r2SCAN predicts that a Ga dangling bond (backed by three As) near the interface of Al2O3 on In0.5Ga0.5As(110) (1.2 Å into the In0.5Ga0.5As from interface 1, the upper (110) face of In0.5Ga0.5As against Al2O3, total charge 0, reaction: Ga-H + H2O → Ga-OH + H2) (remark: one path at one site in one model; the products have a lower arrangement; not checked against measurements) has a product-state energy referenced to the isolated neutral passivated defect and gaseous H<sub>2</sub>O of -0.60 eV.

HSE06 predicts that the Si dangling bond with one Ge, one O and one Si neighbour near the interface of HfO<sub>2</sub>/SiO<sub>2</sub> on (001)-oriented Si<sub>0.5</sub>Ge<sub>0.5</sub> strained to Si (0.4 Å into the Si0.5Ge0.5 from interface 4, the lower (001) face of Si0.5Ge0.5 against SiO2, total charge 0, reaction: Si-H + H2O → Si-OH + H2) (remark: one path at one site in one model; the products have a lower arrangement; not checked against measurements) has a product-state energy referenced to the isolated neutral passivated defect and gaseous H<sub>2</sub>O of -0.18 eV.

r2SCAN predicts that an arsenic dangling bond backed by two Ga atoms and one As atom, near an Al<sub>2</sub>O<sub>3</sub>/GaAs(001) (As-terminated) interface (1.6 Å into the GaAs from interface 2, the lower As-terminated (001) face of GaAs against Al2O3, total charge 0, reaction: As-H + H2O → As-OH + H2) (remark: one path at one site in one model; an end point may not be fully relaxed; not checked against measurements) has a product-state energy referenced to the isolated neutral passivated defect and gaseous H<sub>2</sub>O of -0.15 eV.